Compound & Symmetry & Case & lab value & Functional & Remark & Calculated band gap E_g [eV] \\
\hline
trigonal BeZn3S4 & P3m1, no. 156 & biaxially strained by -2% in the (11-20) plane & - & PBE0@PBE & - & 4.7 \\
LiCuCl2 & R-3m & at 12 GPa & - & hybrid DFT (HSE06) & - & 4.8 \\
tetragonal Pb3S2Se & I4/mmm, no. 139 & biaxially strained by +0.5% in the (001) plane & - & DFT-PBE & - & 0.3 \\
ilmenite-type zinc metatitanate & - & - & band gap 3.1 eV & DFT (LDA) & - & 3.0 \\
orthorhombic PbHfS3 & Pnma, no. 62 & - & - & HSE06@PBE & - & 2.4 \\
molybdenum(IV) selenide & - & freestanding sheet, biaxial strain ε_∥ = +2% & - & HSE06@PBE & - & 1.7 \\
tungsten(IV) oxide & - & freestanding sheet & - & DFT-PBEsol & - & 1.4 \\
trigonal CdHg3S4 & P3m1, no. 156 & - & - & WC & - & 0.0 \\
wurtzite magnesium selenide & P6_3mc, no. 186 & - & MgSe (zinc blende, F-43m): band gap 4.05 eV (300 K) & DFT-PBE & - & 2.6 \\
zinc-blende magnesium monosulfide & - & -0.75% uniaxial strain parallel to [111] & - & HSE06@PBE & - & 4.4 \\
cubic AuGaAl & F-43m, no. 216 & +4.5% (001) biaxial strain, out-of-plane dimension fixed & - & WC & - & 0.0 \\
trigonal ScAlN2 & P3m1, no. 156 & in the GaAlN2 lattice & - & GW (G0W0@PBE) & - & 4.4 \\
HfSnSe2S2 & - & freestanding sheet, uniaxially strained in-plane by +1.6%, normal to a shortest lattice vector, remaining dimensions unchanged & - & TPSS & - & 0.0 \\
AgAu3O2 & R-3m & +0.75% biaxial strain in the (0001) plane & - & TPSS & - & 0.8 \\
rhombohedral Mg2SnSiO6 & R3, no. 146 & - & - & r²SCAN+rVV10 & - & 4.4 \\
D019 trititanium aluminide & - & - & band gap 0 eV (metallic, no gap) & WC & - & 0.0 \\
rhombohedral Na2SnWO6 & R-3, no. 148 & biaxially strained by +1.5% in the (0001) plane & - & HSE06@PBE & - & 4.6 \\
cubic Na6CdBr8 & Fm-3m, no. 225 & - & - & hybrid DFT (HSE06) & - & 4.7 \\
monoclinic RbK5Br6 & C2/m, no. 12 & in the RbK5Cl6 lattice & - & PBE0 & - & 6.9 \\
monoclinic In4SeS3 & Pm, no. 6 & +3.6% shear deformation between [001] and [010] & - & HSE03 & doubtful: the k-points may have missed a band edge, or a crossing of bands & 1.4 \\
rock-salt CaS & Fm-3m & +2% uniaxial strain along [001], other dimensions held & unstrained CaS (Fm-3m): band gap 4.41 eV & GW (G0W0@LDA) & - & 4.3 \\
trigonal Ga3AlN4 & P3m1, no. 156 & biaxially strained by +3% in the (0001) plane & Al0.25Ga0.75N (alloy, amorphous): optical gap 4.1 eV (film, from transmission cutoff near 300 nm, UV-visible transmission) & GW (G0W0@PBE) & - & 3.1 \\
Na2TaNbO6 & R3 & +2% biaxial strain in the (0001) plane, other dimensions held & - & AM05 & - & 2.7 \\
Hf4PtS8TeSe & - & freestanding sheet, biaxial strain ε_∥ = +0.75% & - & DFT-PBE & doubtful: the k-points may have missed a band edge, or a crossing of bands & 0.2 \\